DFT results

## HgZn<sub>2</sub>S<sub>3</sub> (Fdd2)
r²SCAN results
bulk modulus B<sub>0</sub>: 71 GPa

## Sc5Rh6Cu (Immm)
r²SCAN results
bulk modulus B<sub>0</sub>: 155 GPa

## Cu<sub>2</sub>HfS<sub>3</sub> (P2<sub>1</sub>/m)
r²SCAN results
bulk modulus B<sub>0</sub>: 59 GPa

## CsAgO (I4/mmm)
r2SCAN+rVV10 results
bulk modulus B<sub>0</sub>: 27 GPa

## CsBr<sub>2</sub>F (P4/mmm)
r2SCAN+rVV10 results
bulk modulus B<sub>0</sub>: 21 GPa

## Ni<sub>3</sub>Zn<sub>2</sub>Al<sub>8</sub> (Cmmm)
r²SCAN results
bulk modulus B<sub>0</sub>: 110 GPa

## MnPt<sub>3</sub> (Cmmm)
r²SCAN results
bulk modulus B<sub>0</sub>: 226 GPa

## SrRhGeSi<sub>2</sub> (I4mm)
r²SCAN results
bulk modulus B<sub>0</sub>: 99 GPa

## Th(NO<sub>3</sub>)<sub>2</sub>(OH)<sub>2</sub>·2H<sub>2</sub>O (C2/c)
r2SCAN+rVV10 results
bulk modulus B<sub>0</sub>: 42 GPa

## Pd<sub>4</sub>Zn<sub>2</sub>GaSn (P4/mmm)
r²SCAN results
bulk modulus B<sub>0</sub>: 152 GPa

## SrMgInGe<sub>2</sub> (I-4m2)
r²SCAN results
bulk modulus B<sub>0</sub>: 51 GPa

## Ca3Rh4Al12 (P63/mmc)
r²SCAN results
bulk modulus B<sub>0</sub>: 114 GPa

## Mn<sub>3</sub>Pd<sub>3</sub>Au<sub>2</sub> (Cmmm)
r²SCAN results
bulk modulus B<sub>0</sub>: 144 GPa

## NaCaB5O6(OH)6·5H2O (P-1)
r2SCAN+rVV10 results
bulk modulus B<sub>0</sub>: 44 GPa

## Ba<sub>3</sub>In<sub>4</sub>Sn<sub>2</sub> (C2/m)
r²SCAN results
bulk modulus B<sub>0</sub>: 33 GPa

## LaYCo<sub>2</sub>Ge<sub>4</sub> (Amm2)
r²SCAN results
bulk modulus B<sub>0</sub>: 103 GPa